Computed values

Formula; Space group; Theory; Result
AgHg3SbO6; R-3c; r2SCAN shifted to the HSE06 gap; "long-wavelength index of refraction 2.14; optical permittivity ε_opt 4.60; n(589 nm) 2.23; optical anisotropy Δn in the long-wavelength limit 0.129; birefringence value (Δn) at λ = 589 nm 0.139; direct optical absorption onset E_onset at 1 μm⁻¹ 3.16 eV"
CaHfGeO5; C2/c; r2SCAN shifted to the HSE06 gap; "long-wavelength index of refraction 1.83; optical permittivity ε_opt 3.35; n(589 nm) 1.85; optical anisotropy Δn in the long-wavelength limit 0.049; birefringence value (Δn) at λ = 589 nm 0.054; Abbe value 49"